First-principles data

the gas-phase dissociation Cu(OtBu)⁺ → Cu + OtBu⁺ (rearranged) was studied in ωB97M-V//ωB97X-D3(BJ) (remark: not checked against measurements), where its dissociation energy (T = 0 K) equals 0.44 eV.
the gas-phase dissociation guan⁻ → CH3CHNC(N(CH3)2)NCH(CH3)2 + CH3⁻ (parent molecule: the neutral radical of the N,N'-diisopropyl-2-dimethylamidoguanidinato ligand) was studied in ωB97M-V//ωB97X-D3(BJ) (remark: not checked against measurements), where its dissociation energy (T = 0 K) equals 2.87 eV.
Within ωB97M-V//ωB97X-D3(BJ), the gas-phase dissociation Hf(NMe2)3(NEtMe)⁺ → Hf(NMe2)3 + NEtMe⁺ (rearranged) (remark: not checked against measurements) is found to have a dissociation energy (T = 0 K) of 2.45 eV.
Within ωB97M-V//ωB97X-D3(BJ), bond cleavage in gaseous GeCl3I⁻ yielding GeCl2I⁻ and a neutral Cl atom (remark: not checked against measurements) is found to have a dissociation energy (T = 0 K) of 2.09 eV.